Calculated properties

free-standing (010) slab of polar orthorhombic (Pca21) HfO2 with 4 cation layers, unpassivated film, lattice optimized in the film plane, pre-relaxation areas, c is the polar axis by LDA on r2SCAN+rVV10 geometries (remark: not checked against measurements) => surface energy γ (mean of both faces) 2.10 J m⁻², ΔE vs. bulk monoclinic (P21/c) 912.7 meV per cation, energy of the parent bulk crystal relative to the bulk monoclinic (P21/c) phase 48.6 meV per cation, magnitude of the vacuum-level step across the film 0.00 eV
substrate-free Hf0.5Zr0.5O2 film 3 cation layers thick, cut parallel to the (111) plane of the monoclinic P21/c crystal, Hf planes alternating with Zr planes, H2O coverage: 4 per 49 Å² cell on each face by HSE06 on r2SCAN+rVV10 geometries (remark: the same calculation in r2SCAN+rVV10 missed its lab check) => surface energy γ (mean of both faces, relative to the crystal and free H2O at 0 K) -0.08 J m⁻², binding energy per adsorbed H2O relative to the pristine film (negative for favorable binding) -1.037 eV
free-standing (111) slab of polar orthorhombic (Pca21) ZrO2 with 3 cation layers, polarization along c, 1 F⁻ adsorbed on the positive surface and 1 O replaced by F on the negative surface per 46 Å² cell by r2SCAN+rVV10 (remark: not checked against measurements) => surface energy γ (mean of both faces, relative to the crystal and free HF and H2O at 0 K) 1.00 J m⁻², relative energy ΔE with the bulk m-phase (P21/c) and isolated HF and H2O at 0 K as reference states 510.0 meV per cation, energy of the parent bulk crystal relative to the bulk monoclinic (P21/c) phase 34.8 meV per cation, reaction energy per pair of surface charges added to the bare film, consuming HF and releasing H2O (negative = favorable) -2.987 eV, electron potential energy in vacuum outside the positive polar surface minus that outside the negative one 0.32 eV, ionisation potential shift relative to the clean slab (measured from the bulk valence band maximum, averaged over the two faces) 0.12 eV